First-principles data

Within rev-vdW-DF2, an ultrathin sheet of ordered W0.5Mo0.5Te2 in Cm (2-layer) (remark: doubtful) is found to have an electron effective mass of 0.56 electron masses.

An ultrathin sheet of 3R-MoSe2 (2-layer) was studied in LDA, where its electron effective mass equals 0.66 electron masses.

ordered Sc0.6In0.4N in C2/m was studied in PBE, where its electron effective mass equals 0.48 electron masses.

Within PBE+D3(BJ), InGaSe2 in P-3m1 is found to have an electron effective mass of 0.08 electron masses.

Within PBEsol, ZrAsPS6 in Pm is found to have an electron effective mass of 0.71 electron masses.

Within PBE, 2H-WSSe in P63mc is found to have an electron effective mass of 0.52 electron masses.

Cu6Br5Cl in P31m was studied in PBE, where its electron effective mass equals 0.15 electron masses.

An ultrathin sheet of r-BN in R3m (3-layer) was studied in r2SCAN, where its electron effective mass equals 0.48 electron masses.

Within PBEsol, cubic AlF3 is found to have an electron effective mass of 0.54 electron masses.

Within PBEsol, K3LiNb4O12 in R3m is found to have an electron effective mass of 0.76 electron masses.

Within rSCAN, an ultrathin sheet of Mo3Se2STe3 is found to have an electron effective mass of 0.59 electron masses.

MgCd2Zn3Se6 in P31m was studied in LDA, where its electron effective mass equals 0.09 electron masses.